Computed values

## Ag2HgSnS2TeSe [P1]
DFT (PBEsol) results
E$_f$: -0.19 eV per atom